Computed values

Crystal	Case	Functional	Remark	¹⁷O quadrupolar coupling constant C_Q [MHz]
amorphous InGaZnO4 of low density (5.24 g/cm³)	O atom (bonded to 2 In and 2 Zn; 3.04 Å from the defect) at an O vacancy holding two H (charge 0; as two H on metals; the missing O was bonded to 2 Ga and 1 Zn; nearest metals Ga at 1.7 Å, Ga at 1.9 Å, Zn at 3.4 Å, In at 3.9 Å and Ga at 4.1 Å)	LAK on r2SCAN geometries	such values missed their lab check; a learned potential made the glass	3.45